DD-PBE0 on HSE06 geometries run on cubic Y2O3 (Ia-3), Ge on Y's site, charge 0, spin 1/2, on the Y site with 6 O at a mean 2.28 Å, about C3 symmetry, nucleus: Y with 6 O at 2.24 to 2.35 Å, 3.79 Å from the atom with the most spin, mean of 3 alike (remark: this charge is never the stable one; the isotropic part lacks core polarization) finished: isotropic ⁸⁹Y hyperfine coupling a = -5.36 MHz, axial ⁸⁹Y hyperfine coupling b (A∥ = a + 2b) = -0.61 MHz